First-principles data

V4P3S (space group P63/mmc)
functional: r²SCAN
heat of formation: -0.97 eV/atom

titanium lead carbide Ti9Pb2C6 (space group P-31m)
functional: r²SCAN
heat of formation: -0.79 eV/atom

Be3In2Si6O18 (space group P6/mcc)
functional: r²SCAN
magnetic moment per atom: 0.00 μB per atom

Sc3Zr3In2 intermetallic (space group R-3m), (0001) face
functional: r²SCAN
surface formation energy: 1.39 J m⁻²